Q: What does HSE12 give for Ga2Ge2O7 (#12)?
A: The theoretical lowest direct bandgap is 5.163 eV.

Q: What does PBEsol+D3(BJ) give for an ultrathin sheet of Te2As2Se (#166) (3L)?
A: The electron affinity χ is 4.25 eV.